compound  system  functional  remark  principal value of A(⁶⁹Ga) closest to zero [MHz]  ⁶⁹Ga A-tensor eigenvalue of intermediate magnitude [MHz]  principal value of A(⁶⁹Ga) with the greatest magnitude [MHz]
α-GaN  substitutional rhodium impurity at the gallium site, charge -1, spin 3/2, about C3v symmetry, nucleus: Ga with 4 N at 1.90 to 1.97 Å, 3.19 Å from the atom with the most spin, mean of 3 alike  DFT-HSE06  the isotropic part lacks core polarization  2.18  3.70  4.70